Calculated properties

DFT (PBE) gives Sc2InN3 (scandium indium nitride) (P-3m1) a calculated Eg of 1.05 eV.

DFT (PBEsol) predicts that Mo3ScN (molybdenum scandium nitride) (Pm-3m) (P = 1.5 GPa) has a calculated Eg of 0.00 eV.

optB86b-vdW gives PtNi3Ge4 (Pm) (+2.25% biaxial strain in the (100) plane, other dimensions held) a calculated Eg of 0.00 eV.

GFN1-xTB (tight binding) predicts that SiGe5 (I-4m2) (at 1.5 GPa) has a calculated Eg of 0.15 eV.

r2SCAN meta-GGA predicts that Co2Ge3Ni2Si (Pm) (biaxial ε∥ = +0.8%, (001) plane) has a calculated Eg of 0.00 eV.

PW91 gives Fe2SSe (P4/nmm) (biaxial ε∥ = +1.5%, (001) plane) (remark: doubtful) a calculated Eg of 0.00 eV.

rSCAN predicts that a sheet of NbSeTe has a calculated Eg of 0.00 eV.

DFT (PBE) predicts that MgZnO2 (magnesium zinc oxide) (Pmn21) (uniaxial strain ∥ [001]: -1.6%) has a calculated Eg of 1.69 eV. In experiments on Mg0.5Zn0.5O (alloy), the band gap is 4.5 eV (film, metastable solid solution).

PBE+D3(BJ) gives S3SeSn2 (Cm) (+2.4% equibiaxial strain in (100), other strain components zero) a calculated Eg of 0.72 eV.

rev-vdW-DF2 predicts that TaMo3S8 (tantalum molybdenum sulfide) (Imm2) (biaxial ε∥ = +3%, (010) plane) has a calculated Eg of 0.00 eV.

revPBE+D3(BJ) predicts that PbCdI4 (lead cadmium iodide) (P3m1) has a calculated Eg of 1.91 eV.

PBE0 gives WMo2Si6 (tungsten molybdenum silicide) (C222) (uniaxial strain ∥ [001]: -1.6%) a calculated Eg of 1.05 eV.

DFT-LDA predicts that PbHgS2 (lead mercury sulfide) (R3m) has a calculated Eg of 0.26 eV.

HSE06 hybrid DFT gives rutile HfO2 a calculated Eg of 5.63 eV. Measurements on HfO2 (phase not stated) find a band gap of 6.0 eV.

HSE06+D3(BJ)-ATM gives Y2ScAlN4 (R-3m) a calculated Eg of 1.28 eV.

optB88-vdW predicts that W3MoSe8 (Imm2) has a calculated Eg of 0.83 eV.

HSEsol predicts that KYTi2O6 (potassium yttrium titanium oxide) (P4/mmm) has a calculated Eg of 3.04 eV.

DFT (PBEsol) gives Zn2InAlO5 (zinc indium aluminum oxide) (P63/mmc) (+2% equibiaxial strain in (0001), other strain components zero) a calculated Eg of 1.45 eV.

HSE06@PBE predicts that ZnPtF6 (zinc platinum fluoride) (R-3) (uniaxial ε_[11-20] = +1%, ε⊥ = 0) has a calculated Eg of 4.31 eV.

HSE06@PBE predicts that Y2Se3 (Pnma) (+2% biaxial strain in the (001) plane, other dimensions held) has a calculated Eg of 1.29 eV.

PBE0 gives LiInS2 (lithium indium sulfide) (P3m1) a calculated Eg of 2.30 eV. In experiments on LiInS2 (Pna21), the band gap is 3.59 eV (298 K).

r2SCAN+D3(BJ)-ATM predicts that TaC (tantalum carbide) (P63/mmc) has a calculated Eg of 0.00 eV.

GLLB-SC predicts that Rb2S3 (rubidium sulfide) (Cmc21) (biaxial ε∥ = +0.5%, (100) plane) has a calculated Eg of 2.88 eV.

LDA+U predicts that TiAlI6 (titanium aluminum iodide) (R3) (remark: doubtful: the gap is so narrow that the bands may be crossed or inverted) has a calculated Eg of 0.07 eV.

r2SCAN+D3(BJ) gives Se (P3121) a calculated Eg of 0.66 eV. Measurements on it find a band gap of 1.75 eV (hexagonal, approximate value, optical).

PBE+D3(BJ) gives Mo3S7TeW (P3m1) (biaxial ε∥ = -2%, (0001) plane) a calculated Eg of 0.45 eV.

PBE0@PBE gives zincblende SZn (F-43m) (uniaxial strain ∥ [001]: -0.8%) a calculated Eg of 3.89 eV. Experiment gives unstrained SZn (sphalerite, F-43m) a band gap of 3.6 eV (at Γ).

rev-vdW-DF2 predicts that MoSeTe (P3m1) (P3m1-ordered, unlike-pair fraction 7%) has a calculated Eg of 0.41 eV.

PW91 gives Ag4Cl3F (P4/mmm) (biaxial ε∥ = +1%, (110) plane) a calculated Eg of 0.58 eV.

GLLB-SC gives HgMg2S3 (P63mc) a calculated Eg of 2.33 eV.

DFT (PBE) gives Mg2Hg3Zn3S8 (magnesium mercury zinc sulfide) (P3m1) (biaxial ε∥ = +1%, (0001) plane) a calculated Eg of 0.45 eV.

GFN1-xTB (tight binding) gives AlAs4B3 (P-43m) (biaxial ε∥ = -4.5%, (001) plane) a calculated Eg of 0.00 eV.